Simulation summary

PAsO4 [Pnma, no. 62], sheet, 2L by HSE06@PBE → EA 4.11 eV
(10-11)-oriented ordered Si0.5Sn0.5 surface [R-3m, no. 166], hydrogen-terminated film, 3.6 Å thick by DFT (PBEsol) → EA 3.71 eV
(100)-oriented ordered AlSe0.5S0.5 surface [Pmn21, no. 31], 5.6 Å slab by DFT (PBE) → EA 4.41 eV
(100)-oriented t-ZrO2 surface, 5.3 Å slab by HSE06@PBE → EA 1.39 eV; vs measured: ZrO2 (phase not stated): electron affinity 2.4 eV
Rb3Bi [P63/mmc], (0001) surface, 17.4 Å film by WC → EA 1.25 eV
(110)-oriented zincblende AlP surface [F-43m, no. 216], 7.8 Å slab by r2SCAN meta-GGA → EA 4.27 eV
BiSbSe2Te [R3m, no. 160], sheet, 1-layer-thick film by r2SCAN+D4 → EA 4.56 eV
cristobalite-type BAsO4 [I-4], (100) surface, 4.5 Å film by HSE06@PBE → EA 3.04 eV
RbF, (001) film, ~11 Å thick, outermost Rb replaced by K by r2SCAN meta-GGA → EA 0.35 eV
3C-SiC [F-43m], (110) surface, 9.2 Å film, hydrogen-capped by PBE0@PBE → EA 2.47 eV
(11-20)-oriented ordered ZnS0.75Te0.25 surface [P3m1, no. 156], 7.8 Å slab by RPBE → EA 3.25 eV
theta-Al2O3 [C2/m], (100) surface, 17.4 Å film by MS2 → EA 2.12 eV; vs measured: Al2O3 (phase not stated): electron affinity 1 eV
SnTiS4 [P2/m, no. 10], sheet, 1-layer-thick film by PBE+D3(BJ) → EA 6.30 eV
CrSBr [Pmmn, no. 59], sheet, 1-layer-thick film by HSE03 → EA 5.08 eV
orthorhombic tridymite (SiO2) [C2221, no. 20], (110)-oriented surface, 13.2 Å slab by HSE06@PBE → EA 4.34 eV; vs measured: SiO2 (amorphous): electron affinity 0.9 eV (300 K, approximate)
Cd2SeTe [R3m], (11-20) surface, 4.5 Å film by HSE06@PBE → EA 3.35 eV